DFT results

At the DFT-PBE level, a neutral iron-on-manganese antisite defect (Fe_{Mn}) in tetragonal V₂MnFe in P4/mmm (cell size N_atoms = 32) shows a mean outward shift of the defect site's first shell of neighbours of 0.011 Å and a largest shift of a host atom of 0.011 Å.